Computed values

monoclinic MgCdZnO₃ in P2₁/m, #11, Cu incorporated on the Cd sublattice, 1/4 substitution
functional: GGA-PBEsol
substitution energy: 1.34 eV

tetragonal SrCaTi₂O₆ in I4̄2m, #121, Ba incorporated on the Sr sublattice, 1/4 substitution
functional: rSCAN
remark: doubtful: it includes the strain energy of another functional's geometry
substitution energy: 0.56 eV

rock-salt YSb in Fm-3m, Si substituting for Sb, 1 in 16
functional: GGA-PBE
remark: doubtful: it includes the strain energy of another functional's geometry
substitution energy: 1.38 eV

alpha-beryllium chloride in Ibam, #72, Se incorporated on the Cl sublattice, 1/20 substitution
functional: r²SCAN+D3(BJ)
substitution energy: 2.93 eV

trigonal MoSi₄C₅ in P3m1, #156, Ga incorporated on the Si sublattice (site 4 of 4), 1/16 substitution
functional: GGA-PBEsol
substitution energy: 1.40 eV

rhombohedral Pb₄SnSe₅ in R3̄m, #166, Sb incorporated on the Se sublattice (site 2 of 3), 1/20 substitution
functional: GGA-PBEsol
remark: doubtful
substitution energy: 1.63 eV

A15 triniobium aluminide in Pm3̄n, #223, Sn incorporated on the Al sublattice, 1/8 substitution
functional: LAK
remark: doubtful: it includes the strain energy of another functional's geometry
substitution energy: 0.27 eV

wurtzite H₄NF, Si incorporated on the N sublattice, 1/6 substitution
functional: GGA-PBEsol
remark: doubtful: it includes the strain energy of another functional's geometry
substitution energy: 6.71 eV

trigonal Ge₄SiC in P3m1, #156, Al incorporated on the Ge sublattice (site 4 of 4), 1/16 substitution
functional: SevenNet-0 (machine-learned potential)
substitution energy: 0.26 eV

rhombohedral Ru₅Ir in R32, #155, Pt incorporated on the Ir sublattice, 1/4 substitution
functional: GGA-PBEsol
substitution energy: 0.28 eV

monoclinic GeSi₇ in P2₁/m, #11, Sb incorporated on the Si sublattice (site 4 of 7), 1/28 substitution
functional: r²SCAN
substitution energy: 1.10 eV

2H-aluminum phosphide, Mg incorporated on the Al sublattice, 1/18 substitution
functional: SevenNet-0 (machine-learned potential)
substitution energy: 0.47 eV